DFT results

At the LDA level, ZrTi3N4 (space group Pmmm) shows a density of states N(E) averaged over approximately E_F ± 0.4 eV of 0.415 states/eV per atom. At the PBEsol level, NbTi₂Zn (space group P4/mmm) shows a density of states N(E) averaged over approximately E_F ± 0.4 eV of 1.023 states/eV per atom. At the PBEsol level, the Al_Cu defect (4-fold site) in mcbirneyite (copper(II) orthovanadate) (1/6 substitution) shows a density of states N(E) averaged over approximately E_F ± 0.4 eV of 0.257 states/eV per atom, a near-E_F spin polarization of -52.21 %, a total spin magnetic moment of the cell of 3.999 Bohr magnetons and a max. atomic spin moment m_s of 0.556 Bohr magnetons. According to HSE06, the Ni_Ge defect in hexagonal GeMn₃ (1/6 substitution) has a density of states N(E) averaged over approximately E_F ± 0.4 eV of 0.434 states/eV per atom, a near-E_F spin polarization of -44.06 %, a total spin magnetic moment of the cell of 70.99 Bohr magnetons and a max. atomic spin moment m_s of 4.032 Bohr magnetons. According to r2SCAN, Ag₅AuY₆ (space group P2/m) has a density of states N(E) averaged over approximately E_F ± 0.4 eV of 0.657 states/eV per atom. According to HSE06, a neutral Sr vacancy in SrLaSi4 (space group I-4m2) (30-atom cell) has a density of states N(E) averaged over approximately E_F ± 0.4 eV of 0.249 states/eV per atom. According to PBEsol, the Mn_Ir defect in Ir₂MoTa (space group P4/mmm) (1/16 substitution) has a density of states N(E) averaged over approximately E_F ± 0.4 eV of 0.783 states/eV per atom, a near-E_F spin polarization of -2.79 %, a total spin magnetic moment of the cell of 1.922 Bohr magnetons and a max. atomic spin moment m_s of 2.232 Bohr magnetons. According to vdW-DF-cx, Ge₂Nb₂ScY (space group P4mm) has a density of states N(E) averaged over approximately E_F ± 0.4 eV of 0.805 states/eV per atom.